We ran DFT-HSE06 on the oxygen vacancy complexed with 2 F in the vicinity of the interface of amorphous Al2O3 with bixbyite-type In2O3(001) (0.1 Å into the a-Al2O3 from interface 1) (remark: one site in one model; a nearby site is lower; a lower state of another sort isn't counted; a lower structure may be missing; not checked against measurements) and found that its binding energy (positive if bound) relative to 2 separate atoms of interstitial F 5.2 Å into the amorphous Al2O3 (Fermi level at the VBM of bixbyite In2O3) is 2.17 eV.